{"compound": "alpha-quartz SiO₂", "space_group": "P3₂21", "system": "N-P pair (N_O–P_Si), charge 0, C1 symmetry, atom: the defect's N, with 1 P and 1 Si as neighbours", "method": "DFT (r2SCAN)", "bond angle P-N-Si [degrees]": 141}
{"compound": "InGaZnO₄ (amorphous)", "system": "reaction Ga-O + H2 → Ga-H + H-O of one molecule with one Ga-O bond, at one 2.01 Å bond picked as typical, with the attacked Ga bonded to 5 O, and the leaving O to 2 Ga and 2 Zn at angles of 89°, 106° and 126° to the bond", "method": "r²SCAN+rVV10", "remark": "not checked against measurements; a learned potential made the glass; other bonds change too; the search is unsure in glasses with a metal", "energy of the molecule beside the bond before it reacts (relative to the free gas and the empty glass) [eV]": 1.80}